## SiSeS (space group P4̄m2, no. 115), at the lattice parameters of GeSeS
r²SCAN+D3(BJ) results
elastic stiffness c33: 21.33 GPa
Poisson's ratio from the Hill-averaged bulk and shear moduli: 0.195

## Ti₈Ni₃Ag (space group P4/mmm, no. 123)
DFT (r2SCAN) results
elastic stiffness c33: 169.7 GPa
elastic stiffness c44: 78.63 GPa
Poisson's ratio from the Hill-averaged bulk and shear moduli: 0.317
longitudinal acoustic velocity (polycrystalline average): 6.013 km s⁻¹
isotropic aggregate VS: 3.114 km s⁻¹
θD from elastic constants: 419.7 K

## Y₃BiO₆ (space group R3̄, no. 148)
DFT (r2SCAN) results
elastic stiffness c33: 201.2 GPa
elastic stiffness c44: 55.77 GPa
Poisson's ratio from the Hill-averaged bulk and shear moduli: 0.325
longitudinal acoustic velocity (polycrystalline average): 5.955 km s⁻¹
isotropic aggregate VS: 3.033 km s⁻¹
θD from elastic constants: 405.3 K

## BaScGeF (space group P4/nmm, no. 129)
DFT (PBEsol) results
elastic stiffness c33: 48.51 GPa
elastic stiffness c44: 21.57 GPa
Poisson's ratio from the Hill-averaged bulk and shear moduli: 0.274
longitudinal acoustic velocity (polycrystalline average): 4.009 km s⁻¹
isotropic aggregate VS: 2.238 km s⁻¹
θD from elastic constants: 255.0 K

## ReSSe (space group P3m1, no. 156)
rev-vdW-DF2 results
elastic stiffness c33: 57.58 GPa
elastic stiffness c44: 12.65 GPa
Poisson's ratio from the Hill-averaged bulk and shear moduli: 0.300

## MnWC₂ (space group P6₃/mmc, no. 194)
DFT (PBEsol) results
elastic stiffness c33: 871.1 GPa
elastic stiffness c44: 299.8 GPa
Poisson's ratio from the Hill-averaged bulk and shear moduli: 0.205
longitudinal acoustic velocity (polycrystalline average): 7.950 km s⁻¹
isotropic aggregate VS: 4.845 km s⁻¹
θD from elastic constants: 761.6 K

## HgZn₃Se₄ (space group I4̄2m, no. 121)
DFT (r2SCAN) results
elastic stiffness c33: 81.18 GPa
elastic stiffness c44: 34.71 GPa
Poisson's ratio from the Hill-averaged bulk and shear moduli: 0.321
longitudinal acoustic velocity (polycrystalline average): 3.941 km s⁻¹
isotropic aggregate VS: 2.023 km s⁻¹
θD from elastic constants: 233.4 K

## SrMg₂Cu₂ (space group I4/mmm, no. 139)
HISS results
elastic stiffness c33: 53.18 GPa
elastic stiffness c44: 19.87 GPa
Poisson's ratio from the Hill-averaged bulk and shear moduli: 0.379
longitudinal acoustic velocity (polycrystalline average): 3.777 km s⁻¹
isotropic aggregate VS: 1.666 km s⁻¹
θD from elastic constants: 196.9 K

## RbLiCuSe₂ (space group I4̄m2, no. 119)
DFT (PBEsol) results
elastic stiffness c33: 32.22 GPa
elastic stiffness c44: 20.43 GPa
Poisson's ratio from the Hill-averaged bulk and shear moduli: 0.309
longitudinal acoustic velocity (polycrystalline average): 3.230 km s⁻¹
isotropic aggregate VS: 1.698 km s⁻¹
θD from elastic constants: 201.1 K

## Au₄Co₃IrTe₈ (space group R3̄m, no. 166)
DFT (PBEsol) results
elastic stiffness c33: 251.8 GPa
elastic stiffness c44: 8.63 GPa
Poisson's ratio from the Hill-averaged bulk and shear moduli: 0.383
longitudinal acoustic velocity (polycrystalline average): 3.358 km s⁻¹
isotropic aggregate VS: 1.462 km s⁻¹
θD from elastic constants: 169.5 K

## BeCd₄Te₅ (space group I4̄, no. 82)
DFT (r2SCAN) results
elastic stiffness c33: 59.73 GPa
elastic stiffness c44: 24.22 GPa
Poisson's ratio from the Hill-averaged bulk and shear moduli: 0.321
longitudinal acoustic velocity (polycrystalline average): 3.458 km s⁻¹
isotropic aggregate VS: 1.776 km s⁻¹
θD from elastic constants: 186.1 K

## TaMo₂S₅Te (space group P3m1, no. 156)
r²SCAN+D3(BJ) results
elastic stiffness c33: 52.31 GPa
elastic stiffness c44: 16.40 GPa
Poisson's ratio from the Hill-averaged bulk and shear moduli: 0.230

## YTi₃N₄ (space group P6₃/mmc, no. 194)
DFT (PBEsol) results
elastic stiffness c33: 491.9 GPa
elastic stiffness c44: 188.1 GPa
Poisson's ratio from the Hill-averaged bulk and shear moduli: 0.223
longitudinal acoustic velocity (polycrystalline average): 9.187 km s⁻¹
isotropic aggregate VS: 5.484 km s⁻¹
θD from elastic constants: 831.0 K

## CIN (space group R3m, no. 160)
r²SCAN+D3(BJ) results
elastic stiffness c33: 90.88 GPa
elastic stiffness c44: 2.99 GPa
Poisson's ratio from the Hill-averaged bulk and shear moduli: 0.250

## Ca₂YS₃ (space group P3̄m1, no. 164)
DFT (LDA) results
elastic stiffness c33: 132.2 GPa
elastic stiffness c44: 69.17 GPa
Poisson's ratio from the Hill-averaged bulk and shear moduli: 0.227
longitudinal acoustic velocity (polycrystalline average): 6.552 km s⁻¹
isotropic aggregate VS: 3.892 km s⁻¹
θD from elastic constants: 465.8 K

## Al₃NiPt (space group P3m1, no. 156)
DFT (PBEsol) results
elastic stiffness c33: 308.7 GPa
elastic stiffness c44: 87.88 GPa
Poisson's ratio from the Hill-averaged bulk and shear moduli: 0.267
longitudinal acoustic velocity (polycrystalline average): 5.903 km s⁻¹
isotropic aggregate VS: 3.329 km s⁻¹
θD from elastic constants: 449.8 K